When a neutral Si vacancy in MoSi2 (I4/mmm) is calculated with optB86b-vdW on r2SCAN geometries (remark: not checked against measurements; may not be converged with the cell's size), the E_f (bulk Si reference) is 2.27 eV.
When CH2CCHC adsorbed on Ru(0001) precovered with 9.8 O per nm² (1.02 nm² cell) is calculated with optB88-vdW//rev-vdW-DF2 (remark: the same calculation in rev-vdW-DF2 missed its lab check on clean surfaces; the layer rearranges into a higher form than its reference, and a lower one may exist), the formation energy relative to CH4(g) and H2(g) is 5.05 eV and the change in adsorption energy relative to the clean surface (positive = weaker binding) is 1.57 eV.
We ran RPBE//rev-vdW-DF2 on IrF on CO-precovered Ir(211) (7.3 CO/nm²) (1.09 nm² surface supercell) (remark: the same calculation in rev-vdW-DF2 missed its lab check on clean surfaces; the layer rearranges into a higher form than its reference, and a lower one may exist; the layer has a lower arrangement that the search missed) and found that its energy of formation from Ir(s), HF(g) and H2(g) is 0.70 eV and its change in adsorption energy relative to the clean surface (positive = weaker binding) is 0.86 eV.
We ran DD-PBE0 on substitutional N at the O site in a-InGaZnO with In:Ga:Zn = 1:2:1 (E_F at CBM, vs. ½N2 and ½O2, original O-site coordination: 1 Ga (1.86 Å) + 2 In (2.06, 2.16 Å)) (remark: a learned potential made the glass; not checked against measurements, and a related check on crystals missed; a single hole may be bound too weakly; one site in one model; may include the glass's own relaxation) and found that its defect formation energy E^f[X^q] for q = 0 is 4.66 eV.
When interstitial F in amorphous In-Zn oxide (In:Zn = 1:3) (at a site where it rests at charge -1 as a fluoride ion, with F bonded to Zn at 2.02 Å, In at 2.19 Å, Fermi level at the conduction band minimum, against ½F2) is calculated with DD-PBE0 (remark: a learned potential made the glass; not checked against measurements; one site in one model), the defect formation energy E^f[X^q] for q = -1 is -3.14 eV.
When CCN adsorbed on Si-terminated NiSi2(111) is calculated with r2SCAN+rVV10//rev-vdW-DF2 (remark: the same calculation in rev-vdW-DF2 missed its lab check), the E_f [CH4(g)/NH3(g)/H2(g) reference] is 5.10 eV.
When CH3C(CH)CH2 adsorbed on the W (110) facet is calculated with rev-vdW-DF2 (remark: this method missed its lab check), the formation energy relative to CH4(g) and H2(g) is 1.66 eV.
We ran RPBE//rev-vdW-DF2 on CHC on Si-terminated TaSi2(10-12) (remark: the same calculation in rev-vdW-DF2 missed its lab check) and found that its formation energy relative to CH4(g) and H2(g) is 2.82 eV.
When IrI2 adsorbed on Si-terminated IrSi(011) (axes b < a < c) is calculated with RPBE//rev-vdW-DF2 (remark: the same calculation in rev-vdW-DF2 missed its lab check), the energy of formation from Ir(s), HI(g) and H2(g) is -1.43 eV.
We ran r²SCAN on interstitial O in amorphous In-Zn oxide (In:Zn = 5:1) (at a site where it rests at charge 0 as a peroxide ion, with O bonded to In at 2.19 Å, In at 2.20 Å, In at 2.64 Å, and O bonded to In at 2.13 Å, In at 2.29 Å, Fermi level at the conduction band minimum, against ½O2) (remark: a learned potential made the glass; not checked against measurements, and a related check on crystals missed; one site in one model) and found that its defect formation energy E^f[X^q] for q = -2 is 0.44 eV.
We ran HISS on interstitial C near the interface of SiO2 on the polar faces of 4H-SiC (0.9 Å into the amorphous SiO2 from interface 2, the C face, (000-1), of 4H-SiC against SiO2, bonded to 2 O + 1 Si at charge +1, bonded to 2 O + 2 Si at charge -2, Fermi level at the VBM of 4H-SiC, against graphite) (remark: one site in one model; includes a wider rearrangement of the stack; the defect moves or rebonds away from this site; its depth differs with its charge; not checked against measurements) and found that its E^f (q = -1) is 6.06 eV.
We ran optB88-vdW//rev-vdW-DF2 on TiH(NH2)Cl(ads) on TiN(100) with N/Ti termination (remark: the same calculation in rev-vdW-DF2 missed its lab check) and found that its formation energy w.r.t. Ti(s) + HCl(g) + NH3(g) + H2(g) is -3.75 eV.
We ran r2SCAN+rVV10//rev-vdW-DF2 on CH3C(C)C adsorbed on Ni(111) (remark: the same calculation in rev-vdW-DF2 missed its lab check) and found that its formation energy relative to CH4(g) and H2(g) is 5.20 eV.
We ran RPBE//rev-vdW-DF2 on surface-bound W(OH)F4 on silicon-terminated tetragonal WSi2(112) (remark: the same calculation in rev-vdW-DF2 missed its lab check; some starts fell apart, so it may be short-lived) and found that its formation energy w.r.t. W(s) + HF(g) + H2O(g) + H2(g) is -2.17 eV.
We ran HISS on an N vacancy near the interface of Si4O5N2 on Si(001) (4.1 Å into the amorphous Si4O5N2 from interface 1, at a site bonded to 3 Si, Fermi level at the VBM of Si, against N2 molecules) (remark: one site in one model; the defect moves or rebonds away from this site; includes a wider rearrangement of the stack; not checked against measurements) and found that its E^f (q = +1) is 4.02 eV.
When CH3CH(C)CH3(ads) on NiAl(110) with Al/Ni termination is calculated with rev-vdW-DF2 (remark: this method missed its lab check), the formation energy relative to CH4(g) and H2(g) is 3.13 eV.
We ran rev-vdW-DF2 on CCCC adsorbed on the Mo (110) facet (remark: this method missed its lab check) and found that its formation energy relative to CH4(g) and H2(g) is 4.15 eV.
When CHCHC on Si-terminated Mo3Si(110) is calculated with RPBE//rev-vdW-DF2 (remark: the same calculation in rev-vdW-DF2 missed its lab check), the formation energy relative to CH4(g) and H2(g) is 4.16 eV.
We ran r²SCAN on chlorine incorporated in place of oxygen in an amorphous In-Ga-O network (In-to-Ga ratio of 3 to 1) (O site originally coordinated by two Ga (1.81, 1.99 Å) and one In (2.10 Å), Fermi level at the CBM, referenced to ½Cl2 and ½O2) (remark: a learned potential made the glass; not checked against measurements; one site in one model; in a larger cell the conduction band may take its electrons; the ion has left its site, so it's more like an interstitial near a neutral vacancy) and found that its defect formation energy E^f[X^q] for q = -1 is 3.25 eV.
When SiClF adsorbed on Si-terminated C54-TiSi2(111) precovered with 17.6 Si per nm² (1.36 nm² cell) is calculated with r2SCAN+rVV10//rev-vdW-DF2 (remark: the same calculation in rev-vdW-DF2 missed its lab check on clean surfaces; the surface itself rearranges; the layer rearranges into a lower form than its reference; the layer has a lower arrangement that the search missed; the search may have missed a lower arrangement of the layer), the formation energy with HF(g), SiH4(g), HCl(g) and H2(g) as reference species is -3.36 eV and the change in adsorption energy relative to the clean surface (positive = weaker binding) is -0.87 eV.
We ran r²SCAN on an interstitial N2 molecule in a-InGaZnO of composition In:Ga:Zn = 4:1:1 (site next to a void, relaxing at q = 0 to an N2 molecule with one N–In bond of 2.43 Å and no metal bond on the other N, Fermi level at the CBM, referenced to gas-phase N2) (remark: a learned potential made the glass; not checked against measurements; without dispersion; one site in one model) and found that its defect formation energy E^f[X^q] for q = 0 is 1.30 eV.
We ran HISS on F at an interstitial site in amorphous InGaZnO4 formed by cooling at 3 K/ps (site of a threefold-coordinated fluoride anion at charge -1, F bound to Ga at 2.08 Å and Zn at 2.15 and 2.17 Å, E_F at the bottom of the conduction band, with respect to ½F2) (remark: a learned potential made the glass; not checked against measurements; one site in one model) and found that its defect formation energy E^f[X^q] for q = -1 is -3.73 eV.
When Cl interstitial in 5:1:6 (In:Ga:Zn) amorphous In-Ga-Zn oxide (mean over sites, E_F = E_c, versus ½Cl2) is calculated with DD-PBE0 (remark: a learned potential made the glass; not checked against measurements), the defect formation energy E^f[X^q] for q = -1 is -0.79 eV.
When an O vacancy near the interface of amorphous SiO2 on amorphous InGaZnO4 (model 2) (5.2 Å into the amorphous InGaZnO4 from interface 1, at a site bonded to 1 Ga + 1 In + 2 Zn, Fermi level at the VBM of amorphous InGaZnO4, against O2 molecules) is calculated with HSE06 (remark: one site in one model; a nearby site is lower; a lower state of another sort isn't counted; not converged with the cell's size; a lower structure may be missing; not checked against measurements), the E^f (q = +2) is -1.55 eV.